Simulation summary

Formula; Space group; System; Theory; Remark; Result
In4PbSr3; Cmcm; p-type conduction; r2SCAN + SOC; The undoped crystal's own electrons and holes change the coefficient by 10 μV/K or more up to 10²⁰ per cm³ at 300 K, up to 10²¹ at 600 K and up to 10²¹ at 900 K, and the second set's often at heavier doping and lower temperature too. Those values hang on the overlap, and on giving electrons and holes the same relaxation time. r2SCAN can close a real gap. HSE06 gives these bands no gap; thermopower at 300 K for a doping level of 1e+18 cm⁻³ 1 μV/K
BaS3Sn2; P21/m; p-type conduction; r2SCAN + SOC; -; thermopower at 300 K for a doping level of 1e+21 cm⁻³ 12 μV/K